Computed values

compound; symmetry; case; functional; remark; result
A15 Mo₃Pt; Pm3̄n; (001)-plane biaxial strain: +1%; MS1; -; "density of states N(E) averaged over approximately E_F ± 0.2 eV 1.034 states/eV per atom; E(ε) − E(0) 5.204 meV atom⁻¹; average in-plane normal stress (+ tensile, − compressive) 5.581 GPa"
TiNb5Co4Ni2; Imm2; -; PET-OMat-S (machine-learned potential); -; formation energy from the elements -0.16 eV atom⁻¹
tetragonal NbRhAl₅; P4/mmm; -; rSCAN; -; formation energy from the elements -0.55 eV atom⁻¹
cubic Laves phase YCo₂; -; -; rev-vdW-DF2; -; "density of states N(E) averaged over approximately E_F ± 0.2 eV 1.340 states/eV per atom; spin polarization around the Fermi energy -31.12 %; largest on-site spin moment 0.811 μB"
Rb2MoOCl5; I4mm; +1% biaxial strain in the (110) plane; LDA; doubtful: the gap is so narrow that the bands may be inverted; electron effective mass m* 1.65 m₀
monoclinic Cu₂ZnGeS₂Te₂; C2; (001)-plane biaxial strain: +1.2%; PBEsol+D3(BJ); -; "E(ε) − E(0) 2.180 meV atom⁻¹; average in-plane normal stress (+ tensile, − compressive) 1.218 GPa"
tetragonal ordered MnIn₀.₅Ga₀.₅; P4/mmm; -; PBEsol+SOC; -; net magnetic moment μ 1.31 μB/atom
tetragonal Ti₂Nb₂IrCu; P4/mmm; -; r2SCAN; -; computed energy gap 0.00 eV